First-principles data

r2SCAN (VASP) run on Al (Fm-3m), As on Al's site at the coherent twin boundary on (111), relative to its site in the bulk (remark: not checked against measurements) finished: relative energy of the site with local hexagonal stacking at a distance of 0.0 Å from the middle of the fault = -0.083 eV, segregation energy in a cubic-stacked layer 2.3 Å from the fault centre = -0.027 eV, segregation energy in a cubic-stacked layer 4.6 Å from the fault centre = -0.021 eV, segregation energy in a cubic-stacked layer 6.9 Å from the fault centre = -0.013 eV
HSE06 on r2SCAN geometries (VASP) run on cubic silicon (Si) (Fd-3m), Au in an interstitial site at the coherent twin boundary with (111) twin plane, q = +1, with respect to the lowest-energy site in the bulk (remark: not checked against measurements) finished: site energy at 1.4 Å from the fault center with 6 Si neighbors = -0.119 eV
r2SCAN (VASP) run on hexagonal germanium (Ge) (P6₃/mmc), Sn substituting for Ge at the I3-type (T2) stacking fault on the (0001) plane, charge state 0, relative to its bulk site (remark: not checked against measurements) finished: relative energy of the site with local hexagonal stacking at a distance of 1.2 Å from the middle of the fault = 0.010 eV, segregation energy in a cubic-stacked layer 2.1 Å from the fault centre = 0.028 eV, segregation energy in a cubic-stacked layer 4.5 Å from the fault centre = 0.030 eV, relative energy of the site with local hexagonal stacking at a distance of 5.3 Å from the middle of the fault = 0.012 eV, relative energy of the site with local hexagonal stacking at a distance of 11.1 Å from the middle of the fault = -0.001 eV
HSE06 on r2SCAN geometries (VASP) run on SiC (P63mc), S on Si's site at the triple Shockley stacking fault (5,3) on (0001), 4H polytype, Zhdanov numbers counted towards the Si face, charge 0, relative to its cubic site in the bulk (remark: not checked against measurements; a lower structure may be missing) finished: E_site (cubic stacking, 0.9 Å from the fault midplane toward the anion face) = -0.099 eV, E_site at d = 1.6 Å from the fault center (cation-face side, hexagonal layer) = 0.016 eV
HSE06 on r2SCAN geometries (VASP) run on GaAs (F-43m), Y on Ga's site at the extrinsic stacking fault on (111), charge 0, relative to its site in the bulk (remark: not checked against measurements) finished: E_site (cubic stacking, 1.2 Å from the fault midplane toward the anion face) = -0.115 eV, E_site at d = 2.0 Å from the fault center (cation-face side, hexagonal layer) = -0.071 eV
PBEsol on rescaled r2SCAN geometries (VASP) run on cubic gallium(III) phosphide (GaP) (F-43m), Si_P at the (111) intrinsic stacking fault, charge state -1, relative to its bulk site on the lower-energy side of the polar fault (remark: not checked against measurements; uncertain by about 0.005 eV from the potential step across the fault) finished: E_site (hexagonal stacking, 0.4 Å from the fault midplane toward the anion face) = 0.006 eV, E_site at d = 2.8 Å from the fault center (cation-face side, hexagonal layer) = 0.001 eV, segregation energy in a cubic-stacked layer 5.9 Å from the fault centre towards the cation face = -0.002 eV